Simulation summary

ZrTiN (No. 65) (uniaxial strain ∥ [010]: +2%, transverse dimensions constant) was studied in DFT (PBE), where its computed band gap equals 0.00 eV.

Within GW (G0W0@PBE), ordered Na0.5Li0.5S (No. 156) ((0001) plane strained biaxially by +1.5%, remaining dimensions unchanged) is found to have a computed band gap of 2.82 eV.